DFT results

CdZnSSe (P3m1) was studied in PET-OMAD-S (machine-learned potential) (remark: without LO-TO splitting), where its ω_max(Γ) equals 293 cm⁻¹.
Within DFT (PBEsol), Mo1 N1 Zr2 (P6₃/mmc, hexagonal) (remark: without LO-TO splitting) is found to have an ω_max(Γ) of 509 cm⁻¹.
Within DFT (PBEsol), Al6 La1 (Pm3̄m, cubic) (remark: without LO-TO splitting) is found to have an ω_max(Γ) of 586 cm⁻¹.
Mo3 Ti1 (P4/mmm, tetragonal) was studied in DFT (PBEsol) (remark: without LO-TO splitting), where its ω_max(Γ) equals 309 cm⁻¹.
W2Ta (I4/mmm) was studied in EAM (force field) (remark: without LO-TO splitting), where its ω_max(Γ) equals 183 cm⁻¹.
CsCl-type LiAg (biaxially strained by +2% in the (110) plane) was studied in DFT (PBEsol) (remark: without LO-TO splitting), where its ω_max(Γ) equals 349 cm⁻¹.
BaHI (P4/nmm) was studied in PET-OMAD-S (machine-learned potential) (remark: without LO-TO splitting), where its ω_max(Γ) equals 785 cm⁻¹.
Within PET-OMAD-S (machine-learned potential), As1 Mo2 N1 (P6̄m2, hexagonal) (remark: without LO-TO splitting) is found to have an ω_max(Γ) of 489 cm⁻¹.